LaZnAl(110) surface (Pnma, #62), 7.9 Å thick film | SevenNet-l3i5 (machine-learned potential) | surface energy 0.97 J/m²
AuSn4(110) surface (I41/a, #88), 8.8 Å thick film | MACE-MPA-0 (machine-learned potential) | surface energy 0.36 J/m²
CdHgSSe (P3m1), (11-20) surface, 8.5 Å film | r2SCAN | surface energy 0.25 J/m²
Pt2SnBi(11-20) surface (P-6m2, #187), 8.5 Å thick film | PBEsol | surface energy 0.94 J/m²